Computed values

Compound  Symmetry  Case  Method  Remark  Result
HfSnO4  Pmmm  -  PET-OMAD-S (machine-learned potential)  -  V/N 12 Å3/atom
Be3 Mg1 Se1 Te3  R3m  -0.8% uniaxial strain along [0001]  HSE06  -  calculated E_g 2.3 eV
Ge1 Hf1 O4  I-4m2  -  AM05  -  one-third of the trace of the high-frequency dielectric tensor 4.153; direction-averaged n(0) 2.038; birefringence (n_e − n_o) 0.015
hexagonal VSi2  -  +2.4% uniaxial strain along [11-20]  CHGNet 0.3.0 (machine-learned potential)  without LO-TO splitting  maximum zone-center phonon frequency (no LO-TO splitting) 316 cm-1
Cu1 Pd5 Ti2  I4/mmm  -  WC  -  near-Fermi-level density of states (DOS, window half-width ≈ 0.4 eV) 1.120 states/eV per atom; spin polarization P close to the Fermi level 28.62 %; largest atomic spin magnetic moment 0.371 Bohr magnetons
ordered GaP0.4As0.4Sb0.2  R3m  -0.5% biaxial strain in the (10-10) plane  PBEsol0+SOC  -  calculated E_g 1.0 eV
Cu1 Pd1 Ta1  P-6m2  -  HSE06  -  E_f -0.2 eV atom⁻¹
C1 Se2 Ta1 W1  P3m1  -  r2SCAN+D3(BJ)  -  E_f -0.6 eV atom⁻¹
Ag2 Cl6 Na1 Sc1  R3  -0.75% biaxial strain in the (0001) plane  DD-RSH-CAM  -  calculated E_g 6.3 eV
Hg2 Mg1 S3  Cc  +2.4% uniaxial strain along [010]  HSE06  -  largest Hg–ligand distance in the first coordination shell 2.570 Å; strain averaged over the two transverse directions -0.845 %
Sc2Se  P63/mmc  -  r2SCAN  -  calculated E_g 0.0 eV
Cu2Al2SSe3  C2  -  PBEsol  -  transverse sound velocity v_t of the polycrystalline aggregate 2.596 km/s; θ_D^el 316.6 K